We ran rev-vdW-DF2 on SiH(CH$_3$)$_3$ on Cl/Ru(0001) at an Cl precoverage of 5.9 atoms/nm² (1.02 nm² cell) and found that its shortest adsorbate-to-substrate H–Ru bond distance is 1.88 Å, its C–Si bond distance in the adsorbate is 1.86 Å and its Si–H bond distance in the adsorbate is 1.59 Å.